First-principles data

β-Ga2O3 (C2/m) with W on 2.5% of the Ga sites (9.5×10²⁰ cm⁻³), periodic array of neutral dopants, site beside 6 O, at the undoped r2SCAN lattice, no spin-orbit coupling / LAK on r2SCAN geometries (remark: the same calculation in HSE06 missed its lab check; dopant states pin the Fermi level, so the carrier count is an estimate) / theoretical change in the gap between the host-like VBM and CBM on doping: 0.085 eV
2H-WS2 (P63/mmc) with Cl on 6.25% of the S sites (2.3×10²¹ cm⁻³), bulk layered crystal, periodic array of neutral dopants, at the undoped r2SCAN+rVV10 lattice, no spin-orbit coupling / LAK on r2SCAN+rVV10 geometries (remark: the same calculation in HSE06 missed its lab check; dopant states pin the Fermi level, so the carrier count is an estimate) / theoretical change in the gap between the host-like VBM and CBM on doping: -0.146 eV
2H polytype of WS2 (P63/mmc) with niobium replacing 12.5% of the tungsten (2.3×10²¹ dopant atoms per cm³), periodically doped bulk layered solid, neutral dopants, cell held at the pristine r2SCAN+rVV10 size and shape, no spin-orbit interaction / HSE06 on r2SCAN+rVV10 geometries (remark: this method missed its lab check) / theoretical change in the gap between the host-like VBM and CBM on doping: -0.209 eV
2H-MoSe2:Ta (P63/mmc, [Ta] = 5.0×10²⁰ cm⁻³, 3.12% of Mo sites), periodically doped bulk layered solid, neutral dopants, cell held at the pristine r2SCAN+rVV10 size and shape, no spin-orbit interaction / TASK on r2SCAN+rVV10 geometries (remark: the same calculation in HSE06 missed its lab check) / theoretical change in the gap between the host-like VBM and CBM on doping: -0.037 eV
ZnO (P63mc) with Zr on 6.25% of the Zn sites (2.6×10²¹ cm⁻³), periodic array of neutral dopants, at the undoped r2SCAN lattice, no spin-orbit coupling / HSE06 on r2SCAN geometries (remark: this method missed its lab check) / theoretical change in the gap between the host-like VBM and CBM on doping: -0.527 eV
ZnO (space group P63mc) doped with 2.6×10²¹ cm⁻³ B (6.25% of the Zn sublattice), periodic dopants in the neutral charge state, lattice vectors of the r2SCAN-relaxed undoped host, spin-orbit effects omitted / HSE06 on r2SCAN geometries (remark: this method missed its lab check) / theoretical change in the gap between the host-like VBM and CBM on doping: -0.424 eV
B-doped GaAs (F-43m, 6.25% of Ga sites substituted, 1.4×10²¹ cm⁻³), periodic dopants in the neutral charge state, lattice vectors of the r2SCAN-relaxed undoped host, spin-orbit effects omitted / HSE06 on r2SCAN geometries (remark: this method missed its lab check) / theoretical change in the gap between the host-like VBM and CBM on doping: -0.153 eV
crystalline InGaZnO4 (R3m) at a substitutional F doping level of 1.4×10²¹/cm³ (O-site fraction 2.78%), crystal with Ga and Zn in separate layers, periodic array of neutral dopants, site beside 1 Ga and 3 Zn, at the undoped r2SCAN lattice, site symmetry m, no spin-orbit coupling / LAK on r2SCAN geometries (remark: the same calculation in HSE06 missed its lab check; another form is close in energy, and other methods may prefer it) / theoretical change in the gap between the host-like VBM and CBM on doping: 0.035 eV
C-doped GaAs (F-43m, 6.9×10²⁰ cm⁻³, 3.12% of As sites substituted), periodic dopants in the neutral charge state, lattice vectors of the r2SCAN-relaxed undoped host, spin-orbit effects omitted / LAK on r2SCAN geometries (remark: the same calculation in HSE06 missed its lab check) / theoretical change in the gap between the host-like VBM and CBM on doping: -0.208 eV
Si3Ge (P-4m2) with Al on 3.12% of the Ge sites (3.8×10²⁰ cm⁻³), ordered alloy, periodic array of neutral dopants, at the undoped r2SCAN lattice, no spin-orbit coupling / r2SCAN (remark: the same calculation in HSE06 missed its lab check) / theoretical change in the gap between the host-like VBM and CBM on doping: -0.032 eV
P6_3mc GaN with a substitutional Zn_Ga concentration of 6.1×10²⁰ cm⁻³ (1.39% of Ga sites), periodic dopants in the neutral charge state, lattice vectors of the r2SCAN-relaxed undoped host, spin-orbit effects omitted / r2SCAN (remark: the same calculation in HSE06 missed its lab check) / theoretical change in the gap between the host-like VBM and CBM on doping: -0.061 eV
Si:Bi (Fd-3m, 3.12 at.% substitutional, N_Bi = 1.5×10²¹ cm⁻³), periodic dopants in the neutral charge state, lattice vectors of the r2SCAN-relaxed undoped host, spin-orbit effects omitted / LAK on r2SCAN geometries (remark: the same calculation in HSE06 missed its lab check) / theoretical change in the gap between the host-like VBM and CBM on doping: -0.144 eV
In-doped SiGe (F-43m, 7.3×10²⁰ cm⁻³, 3.12% of Si sites substituted), long-range-ordered alloy, regularly spaced neutral dopants, constrained to the pristine r2SCAN cell, no SO coupling / HSE06 on r2SCAN geometries (remark: this method missed its lab check) / theoretical change in the gap between the host-like VBM and CBM on doping: -0.141 eV
F-43m 3C-SiC with 1.56% Sn occupancy of the Si site (7.6×10²⁰ cm⁻³), periodic dopants in the neutral charge state, lattice vectors of the r2SCAN-relaxed undoped host, spin-orbit effects omitted / HSE06 on r2SCAN geometries (remark: this method missed its lab check) / theoretical change in the gap between the host-like VBM and CBM on doping: -0.006 eV
β-Ga2O3 (C2/m) with B on 4.17% of the Ga sites (1.6×10²¹ cm⁻³), periodic array of neutral dopants, site beside 4 O, at the undoped r2SCAN lattice, site symmetry m, no spin-orbit coupling / HSE06 on r2SCAN geometries (remark: this method missed its lab check; another form is close in energy, and other methods may prefer it; other states lie between the host-like edges) / theoretical change in the gap between the host-like VBM and CBM on doping: -0.002 eV
Mg-doped GaAs (F-43m, 3.4×10²⁰ cm⁻³, 1.56% of Ga sites substituted), periodic dopants in the neutral charge state, lattice vectors of the r2SCAN-relaxed undoped host, spin-orbit effects omitted / r2SCAN (remark: the same calculation in HSE06 missed its lab check) / theoretical change in the gap between the host-like VBM and CBM on doping: 0.004 eV
ZnO (space group P63mc) doped with 1.2×10²¹ cm⁻³ H (2.78% of the O sublattice), neutral dopants in a periodic supercell, lattice constants fixed at the undoped r2SCAN values, 3m site symmetry, without SOC / r2SCAN (remark: the same calculation in HSE06 missed its lab check; another form is close in energy, and other methods may prefer it) / theoretical change in the gap between the host-like VBM and CBM on doping: 0.215 eV
Si3Ge (space group P-4m2) with 12.5% of the Ge atoms replaced by Sb (1.5×10²¹ cm⁻³), long-range-ordered alloy, regularly spaced neutral dopants, constrained to the pristine r2SCAN cell, no SO coupling / HSE06 on r2SCAN geometries (remark: this method missed its lab check) / theoretical change in the gap between the host-like VBM and CBM on doping: -0.190 eV
Si (Fd-3m) with Al on 0.463% of the Si sites (2.3×10²⁰ cm⁻³), periodic array of neutral dopants, at the undoped r2SCAN lattice, no spin-orbit coupling / r2SCAN (remark: the same calculation in HSE06 missed its lab check) / theoretical change in the gap between the host-like VBM and CBM on doping: -0.033 eV
2H-MoTe2 (P63/mmc) with Nb on 12.5% of the Mo sites (1.6×10²¹ cm⁻³), bulk layered crystal, periodic array of neutral dopants, at the undoped r2SCAN+rVV10 lattice, no spin-orbit coupling / LAK on r2SCAN+rVV10 geometries (remark: the same calculation in HSE06 missed its lab check) / theoretical change in the gap between the host-like VBM and CBM on doping: -0.063 eV
2H-MoS2:P (P63/mmc, [P] = 7.7×10²⁰ cm⁻³, 2.08% of S sites), periodically doped bulk layered solid, neutral dopants, cell held at the pristine r2SCAN+rVV10 size and shape, no spin-orbit interaction / r2SCAN on r2SCAN+rVV10 geometries (remark: the same calculation in HSE06 missed its lab check) / theoretical change in the gap between the host-like VBM and CBM on doping: -0.074 eV
4H-SiC (P63mc) with Al on 0.781% of the Si sites (3.8×10²⁰ cm⁻³), periodic array of neutral dopants, site beside 4 C (hexagonal), at the undoped r2SCAN lattice, site symmetry 3m, no spin-orbit coupling / LAK on r2SCAN geometries (remark: the same calculation in HSE06 missed its lab check; another form is close in energy, and other methods may prefer it) / theoretical change in the gap between the host-like VBM and CBM on doping: -0.045 eV
cubic SiC (3C, F-43m) with 6.25% of the carbon atoms replaced by boron (3.0×10²¹ cm⁻³), periodic dopants in the neutral charge state, lattice vectors of the r2SCAN-relaxed undoped host, spin-orbit effects omitted / TASK on r2SCAN geometries (remark: the same calculation in HSE06 missed its lab check) / theoretical change in the gap between the host-like VBM and CBM on doping: -0.357 eV
P6_3mc ZnO with a substitutional Zr_Zn concentration of 5.9×10²⁰ cm⁻³ (1.39% of Zn sites), periodic dopants in the neutral charge state, lattice vectors of the r2SCAN-relaxed undoped host, spin-orbit effects omitted / TASK on r2SCAN geometries (remark: the same calculation in HSE06 missed its lab check) / theoretical change in the gap between the host-like VBM and CBM on doping: -0.057 eV